Computed values

compound & space group & system & method & remark & result \\
\hline
monoclinic HfO$_2$ & - & substitutional W on the Hf site neighboring substitutional Zr on the Hf site, charge 0, spin 1, about C1 symmetry, nucleus: Zr with 7 O at 2.04 to 2.27 Å, part of the defect, 3.91 Å from the atom with the most spin & PBEsol on HSE06 geometries & hardly checked against measurements for such a metal; the isotropic part lacks core polarization & Zr-91 spin-dipolar hyperfine constant A$_{dip}$ (A∥ = A$_{iso}$ + 2A_dip) 0.54 MHz \\
amorphous ternary oxide containing gallium and zinc in a mole ratio of 1 to 5 & - & O atom (bonded to 1 Ga and 3 Zn; 3.20 Å from the defect) at an O vacancy (charge +2; the missing O was bonded to 4 Zn; nearest metals Zn at 2.1 Å, Zn at 2.4 Å, Zn at 2.5 Å, Zn at 2.5 Å and Zn at 3.0 Å) & LAK on r²SCAN geometries & such values missed their lab check; a learned potential made the glass & oxygen-17 quadrupolar coupling C_Q 3.20 MHz \\
W(110)/monoclinic HfO$_2$(010)/W(110) with an excess of 5.6 O atoms nm⁻² & - & O atom (bonded to 1 Hf at 2.06 Å and 3 W at 2.08 to 2.19 Å; 2.9 Å from the defect's centre; 1.3 Å outside the electrode's outer plane) at C on O's site (1.5 Å outside the electrode's outer plane) in a stack & PBEsol ΔSCF on r²SCAN geometries & atoms' shifts narrowly missed their lab check; one small model of the interface & ΔBE (O 1s, same atom, with defect minus without) 0.10 eV; O 1s ΔBE, initial-state part (with defect minus without, same atom) 0.18 eV; O 1s chemical shift due to final-state effects, relative to the same atom in the defect-free system -0.08 eV \\
monoclinic ZrO2 & P21/c & Tc on Zr's site, net spin 2 μB at charge +1 and 3 μB at charge 0 & HISS & - & configuration-coordinate difference ΔQ between the q = +1 and q = 0 equilibrium geometries 3.57 amu^½ Å; largest atomic displacement between the +1 and 0 charge states 0.42 Å \\